Simulation summary

formula, case, functional, remark, result
gaseous CoCp(NCMe), name: (acetonitrile)(cyclopentadienyl)cobalt, ωB97X-D3(BJ), a ground state's spin is unsure, shortest centre–ligand Co–C bond distance 2.210 Å; longest Co–C distance from the central atom to a ligand 2.258 Å; R_Co–N 1.942 Å; Cp–Co–N bond angle 176 deg
gaseous Co(EtCp)F⁻, "triplet, anion of: (ethylcyclopentadienyl)fluorocobalt", ωB97X-D3(BJ), -, shortest centre–ligand Co–C bond distance 2.182 Å; longest Co–C distance from the central atom to a ligand 2.204 Å; R_Co–F 1.863 Å; EtCp-Co-F angle 177 degrees